Within rev-vdW-DF2, monoclinic ordered In0.5Ga0.25Al0.25As0.5P0.5 (space group Cm) (remark: doubtful: it includes the strain energy of another functional's geometry) is found to have an energy of mixing from In2GaAlAs4 and In2GaAlP4 in the Cm structure of 5.840 meV/atom.